Computed values

Task: estimate the r²SCAN result for AgLiF₄ (#12).
Answer: calculated smallest direct gap 1.61 eV

Q: What does r²SCAN give for Mo₅Si₃C Nowotny phase?
A: The volumetric mass density is 8.01 g/cm³, the decomposition energy (negative if stable) is 41 meV per atom, the cohesive energy E_c is 5.85 eV per atom and the D(E_F) is 0.46 per eV per atom.

Q: What does HSE06 give for SnGa₂BaSe₆ (#1)?
A: The calculated smallest direct gap is 2.52 eV.
Measurements on SnGa2BaSe6 (trigonal, R3) find a band gap of 1.95 eV.

Task: estimate the r²SCAN+rVV10 result for PdCsCl₃ (#221).
Answer: maximum magnetic moment on an individual atom 0.74 μB and spontaneous magnetization 0.00 T

Q: What does r²SCAN give for SnCo₄Zr₃ (#166)?
A: The ΔH_f is -0.36 eV per atom.

Task: estimate the PBE+U result for CrMn₂NaO₆ (#15).
Answer: calculated smallest direct gap 1.51 eV

Task: estimate the r²SCAN+rVV10 result for K2OsO2(OH)4 (I4/m).
Answer: calculated smallest direct gap 1.34 eV

Q: What does r²SCAN+U give for V₆O₁₃ (#12)?
A: The volumetric mass density is 3.92 g/cm³, the decomposition energy (negative if stable) is -8 meV per atom and the D(E_F) is 0.10 per eV per atom.
When it is measured, the density is 3.9 g/cm³ (monoclinic).

Task: estimate the GGA-PBE result for TiVCSe (P-3m1).
Answer: net magnetization 0.00 Bohr magnetons per atom

Task: estimate the r²SCAN result for Re₃Ti₃GeSi₂ (#189).
Answer: volumetric mass density 10.50 g/cm³, decomposition energy (negative if stable) 70 meV per atom, cohesive energy E_c 6.17 eV per atom and D(E_F) 0.19 per eV per atom

Task: estimate the r²SCANh result for AgBS3 (Cc).
Answer: cell volume per atom 20.1 A^3/atom

Task: estimate the r²SCAN+rVV10 result for KAs₂BrCl₆ (#36).
Answer: ΔH_f -1.10 eV per atom

Q: What does r²SCAN+rVV10 give for Hg3Re2O8 (C2/m) (no spin)?
A: The ΔH_f is -1.26 eV per atom.